Computed values

1. (100) GaMgRu surface (Amm2), 10.5 Å thick film: PET-MAD-S 1.6 (machine-learned potential) surface energy 1.47 J/m²
2. Mg2O4Si (P-3m1), carbon atom occupying an oxygen lattice site (C_O) (site 1 of 2), on 1 of 24 sublattice sites: MGGAC net spin moment of the cell 2.004 μB, largest spin moment on one atom 0.827 μB
3. Cu3Rh (I4/mmm), silver atom occupying a copper lattice site (Ag_Cu) (site 1 of 2), on 1 of 24 sublattice sites: r²SCAN lattice constant a 3.732 Å, lattice constant c 7.080 Å, mean distance from the doped site to its 12 nearest neighbours 2.647 Å, change in volume per atom 1.484 %
4. AlCuPtZr (F-43m): MGGAC calculated band gap 0.00 eV
5. (100) O4TaY surface (I4_1md), 10.4 Å thick film: vdW-DF-cx ionization potential 6.46 eV
6. (100) Al2BaSn2 surface (I4/mmm), 4.7 Å thick film: r²SCAN calculated band gap 0.00 eV
7. Al8IrRh2 (P1): PBEsol+DMFT largest lasting moment of a d shell in the paramagnet 0.051 μB, largest instantaneous moment of a d shell 1.104 μB
8. (100) Ag2GaSiSr surface (I4mm), 4.4 Å thick film: rev-vdW-DF2 (remark: doubtful: it includes the strain energy of another functional's geometry) surface energy 1.01 J/m²
9. AsS2 (P2_1), tellurium atom occupying a sulfur lattice site (Te_S) (site 6 of 8), dopant: Te, 6.25%: LC-ωPBE calculated widest gap near the Fermi level 6.495 eV, calculated gap between filled and empty levels 6.495 eV
10. purple plague (Al2Au) (Fm-3m), magnesium atom occupying an aluminum lattice site (Mg_Al), on 1 of 32 sublattice sites: SG4 (remark: doubtful) substitution energy 0.10 eV
11. Mo2CSi (P-6m2): HSE (remark: doubtful: it includes the strain energy of another functional's geometry) formation energy -0.09 eV per atom
12. La3MoO6 (R-3), neutral vacant molybdenum site (Va_Mo) (site 1 of 2), 40-atom cell, chemical potentials of the pure elements: r2SCAN+D3(BJ) (remark: not the ground state; doubtful: it includes the strain energy of another functional's geometry) formation energy 0.79 eV